## TiPbSc2O6 (R3, rhombohedral)
GGA-PBEsol results
E_f: -2.93 eV per atom

## ZnK2Cs2As2 (R-3m, rhombohedral)
r²SCAN results
E_f: -0.57 eV per atom

## Al3Ru2 (I4/mmm, tetragonal)
LDA results
E_f: -0.69 eV per atom

## SnMgPAs (R3m, rhombohedral)
HSE results
E_f: -0.35 eV per atom

## TaNb2TiC4 (Pmm2, orthorhombic)
OFR2 results
E_f: -0.82 eV per atom

## calcium magnesium oxide (P4/nmm, tetragonal)
GGA-PBEsol results
E_f: -2.66 eV per atom

## MgBa2B2O6 (C2/m, monoclinic)
PBEsol+D3(BJ) results
remark: doubtful: it includes the strain energy of another functional's geometry
E_f: -2.96 eV per atom

## Zr3TiAg4In4 (P-43m)
GGA-PBEsol results
E_f: -0.07 eV per atom

## TiZrBa2S6 (Fm-3m, cubic)
MACE-MPA-0 (machine-learned potential) results
E_f: -1.69 eV per atom

## ZnMg3O4 (P-6m2, hexagonal)
HSE results
E_f: -2.47 eV per atom

## Cu5Mg (P6/mmm, hexagonal)
r2SCAN+rVV10 results
E_f: 0.01 eV per atom

## AgAlB4 (P6/mmm)
LDA results
remark: doubtful: it includes the strain energy of another functional's geometry
E_f: 0.17 eV per atom

## Cs5AgO2Te (P4/mmm)
AM05 results
remark: doubtful: it includes the strain energy of another functional's geometry
E_f: -0.95 eV per atom

## osmium tetraphosphide (C222_1, orthorhombic)
GGA-PBEsol results
E_f: -0.42 eV per atom

## SnSbAsO6 (P312, trigonal)
r²SCAN results
E_f: -1.37 eV per atom

## Sn5SSe2Te2 (R3m)
r²SCAN results
E_f: -0.34 eV per atom

## AlB3N3As (Cm)
AM05 results
remark: doubtful: it includes the strain energy of another functional's geometry
E_f: -0.48 eV per atom

## SnCu2Mg4Ge (P-6m2, hexagonal)
GGA-PBEsol results
E_f: -0.05 eV per atom

## Be2C3 (Pnnm, orthorhombic)
PBEsol+D3(BJ) results
E_f: 0.39 eV per atom

## Hg5CdTe6 (P31m, trigonal)
GGA-PBEsol results
E_f: -0.18 eV per atom

## Al3ZnCa3Ge2 (P-62m, hexagonal)
SOGGA results
E_f: -0.47 eV per atom

## Cu2GaAlS3Se (P1)
r²SCAN results
E_f: -0.81 eV per atom

## ZnLi3 (Pm-3m)
GGA-PBEsol results
E_f: -0.06 eV per atom

## Ti4O (Pm-3m, cubic)
TM results
E_f: -1.16 eV per atom